DFT results

At the PBE0@PBE level, CuPt-ordered Ga0.5Al0.5As [R3m] (at 2 gigapascals) shows a computed smallest direct gap of 2.420 eV.